{"compound": "amorphous In-Zn oxide (In:Zn = 2:1)", "system": "Zn atom (bonded to 4 O at 1.86 to 2.17 Å), defect-free, quenched sample 2", "method": "r²SCAN with semicore states", "remark": "such values missed their lab check; a learned potential made the glass", "quadrupole coupling C_Q of ⁶⁷Zn [MHz]": 46.1}
{"compound": "combined attack of H3PO4 and H3O⁺ on a Si(OSiH3)2(OH)-OSiH3 cluster representing SiO2 with Si–O bond rupture in aqueous medium", "system": "microsolvated by 3 additional H2O, c(preassociated etchant) = 1 mol/L, competing associative path, not the lowest path found", "method": "ωB97M-V/SMD//B3LYP-D4", "remark": "this method missed its lab check", "Gibbs energy barrier at 25 °C (largest rise from the reactants or any minimum reached first) [kJ/mol]": 71.4}
{"compound": "diamond cubic Si", "space_group": "Fd-3m", "system": "substitutional Ta dopant, charge 0, spin 1/2, about D2d symmetry, nucleus: Si with 4 Si at 2.35 to 2.36 Å, 3.9 Å from the atom with the most spin, mean of 8 alike", "method": "HSE06", "net spin on the atom (in its Voronoi cell) [electrons]": 0.012, "net s spin on the atom (in its PAW sphere) [electrons]": 0.003, "net p spin on the atom (in its PAW sphere) [electrons]": 0.004}
{"compound": "low-density non-crystalline InGaZnO4 (mass density 5.53 g/cm³)", "system": "O atom (neighbours Ga at 1.85 Å (which has 4 O), Zn at 1.92 Å (4 O), In at 2.14 Å (5 O), Zn at 2.42 Å (3 O); 2.54 Å from the defect) at an O vacancy (charge 0; the missing O was bonded to 1 Ga and 2 Zn; nearest metals Zn at 1.7 Å, Ga at 1.9 Å, Zn at 2.5 Å, Zn at 3.3 Å and Ga at 3.8 Å)", "method": "HSE06 ΔSCF on r²SCAN geometries", "remark": "not checked against measurements; a learned potential made the glass; it may ionize in a larger cell", "core-level O 1s binding-energy shift (relative to its element's mean in the defect-free film) [eV]": 0.20}